Calculated properties

Compound; Space group; Case; Method; Remark; ⁹¹Zr anisotropic hyperfine coupling constant b (A∥ = a + 2b) [MHz]
monoclinic ZrO2; P21/c; La on Zr's site next to Ta on Zr's site, charge +1, spin 1/2, about C1 symmetry, nucleus: Zr with 7 O at 2.01 to 2.38 Å, 2.22 Å from the atom with the most spin; PBEsol on HSE06 geometries; "hardly checked against measurements for such a metal; a lower, rearranged state exists; the isotropic part lacks core polarization"; -2.31